First-principles data

r²SCAN predicts that TaCuO₃ (C2/m, monoclinic) has an electron polaron level depth (E_CBM − ε_pol) of 0.57 eV, an EST (electron) of 0.25 eV and a depth of the self-trapped electron level on Ta of 0.57 eV.